* LaCuZn$_3$ (space group Cmcm): r2SCAN 5d-projected electron count per La site in the occupied bands 2.7, normalized first moment of the occupied La 5d projected density of states about E$_F$ -2.06 eV, 4f-projected electron count per La site in the occupied bands 0.2, normalized first moment of the occupied La 4f projected density of states about E$_F$ -1.47 eV, 3d-projected electron count per Cu site in the occupied bands 9.8, normalized first moment of the occupied Cu 3d projected density of states about E$_F$ -3.19 eV
* Zr$_2$AuGa (space group P4/mmm): r2SCAN 4p-projected electron count per Ga site in the occupied bands 2.3, normalized first moment of the occupied Ga 4p projected density of states about E$_F$ -2.75 eV
* In$_2$AlMoO$_6$ (space group R3): r2SCAN+U 5s-projected electron count per In site in the occupied bands 0.6, centroid of the occupied In 5s PDOS (E$_{VBM}$ = 0) -6.05 eV, 5p-projected electron count per In site in the occupied bands 0.7, centroid of the occupied In 5p PDOS (E$_{VBM}$ = 0) -4.43 eV, 3p-projected electron count per Al site in the occupied bands 0.6, centroid of the occupied Al 3p PDOS (E$_{VBM}$ = 0) -4.91 eV
* Ba$_4$SrSn$_3$O$_{12}$ (space group Im$\bar{3}$m): r2SCAN 2p-projected electron count per O site in the occupied bands 5.1, normalized first moment of the occupied O 2p projected density of states about E$_F$ -1.44 eV
* SnIr$_3$Te$_5$ (space group P2/m): r2SCAN 5s-projected electron count per Te site in the occupied bands 1.8, normalized first moment of the occupied Te 5s projected density of states about E$_F$ -12.81 eV, 5p-projected electron count per Te site in the occupied bands 4.0, normalized first moment of the occupied Te 5p projected density of states about E$_F$ -4.76 eV
* FeSbO$_2$ (space group R$\bar{3}$m): r2SCAN+U 2p-projected electron count per O site in the occupied bands 5.1, normalized first moment of the occupied O 2p projected density of states about E$_F$ -4.61 eV
* La6CoRhIr2 (space group R3): r2SCAN 4d-projected electron count per Rh site in the occupied bands 8.4, normalized first moment of the occupied Rh 4d projected density of states about E$_F$ -2.45 eV, 5d-projected electron count per Ir site in the occupied bands 8.0, normalized first moment of the occupied Ir 5d projected density of states about E$_F$ -2.69 eV
* KNaCeF$_6$ (space group P$\bar{3}$): r2SCAN 2p-projected electron count per F site in the occupied bands 5.5, centroid of the occupied F 2p PDOS (E$_{VBM}$ = 0) -1.06 eV
* Zr$_2$Ru$_5$GeB$_2$ (space group P4/mbm): r2SCAN 4p-projected electron count per Ge site in the occupied bands 2.8, normalized first moment of the occupied Ge 4p projected density of states about E$_F$ -3.98 eV, 2p-projected electron count per B site in the occupied bands 2.4, normalized first moment of the occupied B 2p projected density of states about E$_F$ -4.09 eV
* Nb3V3Sn2 (space group Pmm2): r2SCAN 4d-projected electron count per Nb site in the occupied bands 4.4, normalized first moment of the occupied Nb 4d projected density of states about E$_F$ -2.00 eV, 3d-projected electron count per V site in the occupied bands 3.9, normalized first moment of the occupied V 3d projected density of states about E$_F$ -1.33 eV, 5s-projected electron count per Sn site in the occupied bands 1.2, normalized first moment of the occupied Sn 5s projected density of states about E$_F$ -8.45 eV
* BiCrO$_4$Cl (space group C2/m): r2SCAN 6s-projected electron count per Bi site in the occupied bands 1.8, centroid of the occupied Bi 6s PDOS (E$_{VBM}$ = 0) -7.98 eV, 6p-projected electron count per Bi site in the occupied bands 1.2, centroid of the occupied Bi 6p PDOS (E$_{VBM}$ = 0) -3.76 eV, 3d-projected electron count per Cr site in the occupied bands 3.9, centroid of the occupied Cr 3d PDOS (E$_{VBM}$ = 0) -3.93 eV
* C$_{13}$H$_{14}$O$_2$S$_2$ (space group P$\bar{1}$): r2SCAN+rVV10 2p-projected electron count per C site in the occupied bands 2.8, centroid of the occupied C 2p PDOS (E$_{VBM}$ = 0) -5.00 eV, 1s-projected electron count per H site in the occupied bands 0.7, centroid of the occupied H 1s PDOS (E$_{VBM}$ = 0) -5.52 eV, 2p-projected electron count per O site in the occupied bands 4.6, centroid of the occupied O 2p PDOS (E$_{VBM}$ = 0) -3.51 eV
* Fr$_3$RhF$_6$ (space group Fm$\bar{3}$m): r2SCAN 4d-projected electron count per Rh site in the occupied bands 7.1, centroid of the occupied Rh 4d PDOS (E$_{VBM}$ = 0) -1.66 eV, 2p-projected electron count per F site in the occupied bands 5.7, centroid of the occupied F 2p PDOS (E$_{VBM}$ = 0) -3.96 eV
* EuYIn$_2$ (space group P4/mmm): r2SCAN 5d-projected electron count per Eu site in the occupied bands 1.7, normalized first moment of the occupied Eu 5d projected density of states about E$_F$ -2.34 eV, 4f-projected electron count per Eu site in the occupied bands 6.8, normalized first moment of the occupied Eu 4f projected density of states about E$_F$ -0.46 eV, 4d-projected electron count per Y site in the occupied bands 2.0, normalized first moment of the occupied Y 4d projected density of states about E$_F$ -1.93 eV
* Sc$_3$(SeO$_3$)$_4$F (space group P6$_3$): r2SCAN 3d-projected electron count per Sc site in the occupied bands 1.1, centroid of the occupied Sc 3d PDOS (E$_{VBM}$ = 0) -2.98 eV, 4p-projected electron count per Se site in the occupied bands 2.1, centroid of the occupied Se 4p PDOS (E$_{VBM}$ = 0) -4.45 eV, 2p-projected electron count per O site in the occupied bands 4.9, centroid of the occupied O 2p PDOS (E$_{VBM}$ = 0) -2.35 eV
* Ta$_6$NbMo$_5$ (space group Cmmm): r2SCAN 5d-projected electron count per Ta site in the occupied bands 3.9, normalized first moment of the occupied Ta 5d projected density of states about E$_F$ -1.96 eV, 4d-projected electron count per Nb site in the occupied bands 4.3, normalized first moment of the occupied Nb 4d projected density of states about E$_F$ -1.80 eV, 4d-projected electron count per Mo site in the occupied bands 5.3, normalized first moment of the occupied Mo 4d projected density of states about E$_F$ -1.94 eV
* CsHgN (space group C2/m): r2SCAN+rVV10 5p-projected electron count per Cs site in the occupied bands 6.0, normalized first moment of the occupied Cs 5p projected density of states about E$_F$ -10.35 eV, 5d-projected electron count per Hg site in the occupied bands 10, normalized first moment of the occupied Hg 5d projected density of states about E$_F$ -7.63 eV, 2p-projected electron count per N site in the occupied bands 3.4, normalized first moment of the occupied N 2p projected density of states about E$_F$ -7.87 eV
* SrMg$_2$ZnGe (space group I4mm): r2SCAN 3d-projected electron count per Zn site in the occupied bands 10, normalized first moment of the occupied Zn 3d projected density of states about E$_F$ -7.29 eV, 4s-projected electron count per Ge site in the occupied bands 1.8, normalized first moment of the occupied Ge 4s projected density of states about E$_F$ -8.22 eV, 4p-projected electron count per Ge site in the occupied bands 4.4, normalized first moment of the occupied Ge 4p projected density of states about E$_F$ -1.96 eV
* BaAu$_2$GeSe$_3$S (space group P1): r2SCAN+rVV10 4p-projected electron count per Ge site in the occupied bands 2.2, 4p-projected electron count per Se site in the occupied bands 4.7, centroid of the occupied Se 4p PDOS (E$_{VBM}$ = 0) -3.36 eV, 3p-projected electron count per S site in the occupied bands 4.8, centroid of the occupied S 3p PDOS (E$_{VBM}$ = 0) -3.69 eV
* CsZn4Sb3O12 (space group R3): r2SCAN 5p-projected electron count per Sb site in the occupied bands 1.1, centroid of the occupied Sb 5p PDOS (E$_{VBM}$ = 0) -4.60 eV, 2p-projected electron count per O site in the occupied bands 5.2, centroid of the occupied O 2p PDOS (E$_{VBM}$ = 0) -2.44 eV
* Fe3OF5 (space group Pm): r2SCAN+U 3d-projected electron count per Fe site in the occupied bands 6.0, centroid of the occupied Fe 3d PDOS (E$_{VBM}$ = 0) -4.78 eV, 2p-projected electron count per O site in the occupied bands 5.2, centroid of the occupied O 2p PDOS (E$_{VBM}$ = 0) -3.97 eV, 2p-projected electron count per F site in the occupied bands 5.7, centroid of the occupied F 2p PDOS (E$_{VBM}$ = 0) -5.96 eV
* La2RuAu (space group Amm2): r2SCAN 5d-projected electron count per La site in the occupied bands 2.2, normalized first moment of the occupied La 5d projected density of states about E$_F$ -2.21 eV, 4f-projected electron count per La site in the occupied bands 0.2, normalized first moment of the occupied La 4f projected density of states about E$_F$ -1.78 eV, 4d-projected electron count per Ru site in the occupied bands 7.4, normalized first moment of the occupied Ru 4d projected density of states about E$_F$ -1.86 eV
* TaBr4F6 (space group P21/c): r2SCAN+rVV10 5d-projected electron count per Ta site in the occupied bands 2.0, centroid of the occupied Ta 5d PDOS (E$_{VBM}$ = 0) -5.26 eV, 4p-projected electron count per Br site in the occupied bands 4.7, centroid of the occupied Br 4p PDOS (E$_{VBM}$ = 0) -2.44 eV, 2p-projected electron count per F site in the occupied bands 5.5, centroid of the occupied F 2p PDOS (E$_{VBM}$ = 0) -3.78 eV
* ZrPt$_4$Al$_3$ (space group R$\bar{3}$m): r2SCAN 4d-projected electron count per Zr site in the occupied bands 2.9, normalized first moment of the occupied Zr 4d projected density of states about E$_F$ -2.81 eV, 5d-projected electron count per Pt site in the occupied bands 9.0, normalized first moment of the occupied Pt 5d projected density of states about E$_F$ -4.41 eV, 3p-projected electron count per Al site in the occupied bands 2.2, normalized first moment of the occupied Al 3p projected density of states about E$_F$ -4.83 eV
* Mg$_7$Ag (space group Fm$\bar{3}$m): r2SCAN 4d-projected electron count per Ag site in the occupied bands 9.9, normalized first moment of the occupied Ag 4d projected density of states about E$_F$ -5.11 eV
* Hf$_5$Sn$_3$S (space group P6$_3$/mcm): r2SCAN 3p-projected electron count per S site in the occupied bands 4.5, normalized first moment of the occupied S 3p projected density of states about E$_F$ -6.06 eV
* NaCeS$_2$ (space group R$\bar{3}$m): r2SCAN 5d-projected electron count per Ce site in the occupied bands 1.7, 4f-projected electron count per Ce site in the occupied bands 1.2, centroid of the occupied Ce 4f PDOS (E$_{VBM}$ = 0) -0.34 eV, 3p-projected electron count per S site in the occupied bands 4.8, centroid of the occupied S 3p PDOS (E$_{VBM}$ = 0) -3.13 eV
* Ba$_3$LaHf$_2$O$_9$ (space group P$\bar{3}$m1): r2SCAN 5p-projected electron count per Ba site in the occupied bands 5.9, normalized first moment of the occupied Ba 5p projected density of states about E$_F$ -11.10 eV, 5d-projected electron count per La site in the occupied bands 1.4, normalized first moment of the occupied La 5d projected density of states about E$_F$ -2.14 eV, 4f-projected electron count per La site in the occupied bands 0.3, normalized first moment of the occupied La 4f projected density of states about E$_F$ -1.03 eV
* KGe (space group I4$_1$/acd): r2SCAN 3p-projected electron count per K site in the occupied bands 6.0, centroid of the occupied K 3p PDOS (E$_{VBM}$ = 0) -15.01 eV, 4s-projected electron count per Ge site in the occupied bands 1.6, centroid of the occupied Ge 4s PDOS (E$_{VBM}$ = 0) -7.00 eV, 4p-projected electron count per Ge site in the occupied bands 3.0, centroid of the occupied Ge 4p PDOS (E$_{VBM}$ = 0) -1.58 eV
* C$_{13}$H$_{11}$NS$_2$ (space group P$\bar{1}$): r2SCAN+rVV10 2p-projected electron count per C site in the occupied bands 2.8, centroid of the occupied C 2p PDOS (E$_{VBM}$ = 0) -5.09 eV, 1s-projected electron count per H site in the occupied bands 0.7, centroid of the occupied H 1s PDOS (E$_{VBM}$ = 0) -6.18 eV, 2p-projected electron count per N site in the occupied bands 3.4, centroid of the occupied N 2p PDOS (E$_{VBM}$ = 0) -3.90 eV
* NaYS2 (space group R-3m): r2SCAN 4d-projected electron count per Y site in the occupied bands 1.7, 3p-projected electron count per S site in the occupied bands 4.9, centroid of the occupied S 3p PDOS (E$_{VBM}$ = 0) -1.50 eV
* Rh$_3$Zn$_2$Ga (space group P$\bar{3}$m1): r2SCAN 4p-projected electron count per Ga site in the occupied bands 2.3, normalized first moment of the occupied Ga 4p projected density of states about E$_F$ -3.89 eV